Computed values

orthorhombic Ta5Ru6Rh (Immm) by r2SCAN → elastic constant C44 112 GPa, elastic constant C55 138 GPa, elastic constant C66 101 GPa
laurionite-type Pb(OH)Br by r2SCAN+SOC → valence-band spin splitting 0.00 meV, valence-band spin-splitting coefficient α 0.00 eV Å, conduction-band spin splitting 0.00 meV, SOC-induced spin-splitting parameter α (conduction band) 0.00 eV Å